Computed values

## NiSn(BO3)2 (R-3, #148)
r²SCAN results
degree of cancellation of the positive thermal expansivity contribution by negative-γ phonon modes at T = 300 K (r2SCAN meta-GGA): 0.00 %
r2SCAN full-QHA average linear CTE at 300 K: 6.2 10⁻⁶/K
r2SCAN adiabatic barocaloric coefficient dT/dp at 300 K: 2.02 K/GPa

## Ti3SiC2 MAX phase
r²SCAN results
degree of cancellation of the positive thermal expansivity contribution by negative-γ phonon modes at T = 300 K (r2SCAN meta-GGA): 0.00 %
r2SCAN full-QHA average linear CTE at 300 K: 7.3 10⁻⁶/K
experiment: linear thermal expansion coefficient 9.1 10⁻⁶/K (312 MAX phase, polycrystal, dilatometry)

## Fe2MoAl (Fm-3m, #225)
r²SCAN results
degree of cancellation of the positive thermal expansivity contribution by negative-γ phonon modes at T = 300 K (r2SCAN meta-GGA): 0.00 %
r2SCAN full-QHA average linear CTE at 300 K: 10.9 10⁻⁶/K

## Sc2Hf2N3 (C2/m)
r²SCAN results
degree of cancellation of the positive thermal expansivity contribution by negative-γ phonon modes at T = 300 K (r2SCAN meta-GGA): 0.00 %
r2SCAN full-QHA average linear CTE at 300 K: 6.5 10⁻⁶/K

## Sc2ZrN3 (I4/mmm, #139)
r²SCAN results
degree of cancellation of the positive thermal expansivity contribution by negative-γ phonon modes at T = 300 K (r2SCAN meta-GGA): 0.00 %
r2SCAN full-QHA average linear CTE at 300 K: 7.0 10⁻⁶/K
mean thermal pressure coefficient over 300–1000 K (r2SCAN): 5.51 MPa/K

## η′-Cu6Sn5
r²SCAN results
degree of cancellation of the positive thermal expansivity contribution by negative-γ phonon modes at T = 300 K (r2SCAN meta-GGA): 0.00 %
r2SCAN full-QHA average linear CTE at 300 K: 20.0 10⁻⁶/K
abs(mean αL(300–1000 K) − 8 × 10⁻⁶/K) by r²SCAN: 10.27 10⁻⁶/K
experiment: linear thermal expansion coefficient 16.3 10⁻⁶/K (η, monoclinic, 298 to 333 K)

## Sc3Ir (Pnma)
r²SCAN results
degree of cancellation of the positive thermal expansivity contribution by negative-γ phonon modes at T = 300 K (r2SCAN meta-GGA): 0.00 %
r2SCAN full-QHA average linear CTE at 300 K: 11.4 10⁻⁶/K
mean linear CTE mismatch with 21 × 10⁻⁶/K at 300 K (r2SCAN): 10.1 10⁻⁶/K

## L10 FeNi (P4/mmm, #123)
r²SCAN results
degree of cancellation of the positive thermal expansivity contribution by negative-γ phonon modes at T = 300 K (r2SCAN meta-GGA): 0.00 %
r2SCAN full-QHA average linear CTE at 300 K: 13.5 10⁻⁶/K

## Ni2Ir (Cmcm, #63)
r²SCAN results
degree of cancellation of the positive thermal expansivity contribution by negative-γ phonon modes at T = 300 K (r2SCAN meta-GGA): 0.00 %
r2SCAN full-QHA average linear CTE at 300 K: 10.5 10⁻⁶/K

## θ-TaN (P-6m2, #187)
r²SCAN results
degree of cancellation of the positive thermal expansivity contribution by negative-γ phonon modes at T = 300 K (r2SCAN meta-GGA): 0.00 %
r2SCAN full-QHA average linear CTE at 300 K: 4.3 10⁻⁶/K
experiment: TaN (hcp): linear thermal expansion coefficient 3.6 10⁻⁶/K

## corundum (Al2O3)
r²SCAN results
degree of cancellation of the positive thermal expansivity contribution by negative-γ phonon modes at T = 300 K (r2SCAN meta-GGA): 0.00 %
r2SCAN full-QHA average linear CTE at 300 K: 5.7 10⁻⁶/K
mean thermal pressure coefficient over 300–1000 K (r2SCAN): 5.72 MPa/K
experiment: linear thermal expansion coefficient 8 10⁻⁶/K (dense ceramic)

## G-phase Ti6Ni7Al16
r²SCAN results
degree of cancellation of the positive thermal expansivity contribution by negative-γ phonon modes at T = 300 K (r2SCAN meta-GGA): 0.00 %
r2SCAN full-QHA average linear CTE at 300 K: 10.3 10⁻⁶/K
estimated high-temperature product of volumetric thermal expansion coefficient and isothermal bulk modulus (r2SCAN): 4.70 MPa/K